Simulation summary

Calculations on HfTaMoC3 (C2/m) with WC (remark: doubtful: it includes the strain energy of another functional's geometry) yield a ΔE relative to the Imm2 configuration of -5.175 meV/atom.

Calculations on Si2CSn (Pmm2) with PET-OMAD-S (machine-learned potential) yield a bulk modulus of 103 GPa.

With DFT (PBE), we obtain for Co4HfNbSi4 (Cmmm) ((010) in-plane biaxial strain of +2.4%) a mean atomic volume of 13.6 A^3/atom.

With r2SCAN meta-GGA, we obtain for B2 AlCo (Pm-3m) a crystal density of 6.354 g/cm3, an average nearest-neighbor distance ⟨dNN⟩ of 2.443 Å, an a-axis length of 2.821 Å and an average nearest-neighbor distance at the 8-coordinate Co site of 2.443 Å. Experiment gives it a density of 6.14 g/cm³ (B2, from lattice parameters) and a = 2.86 Å (CsCl type).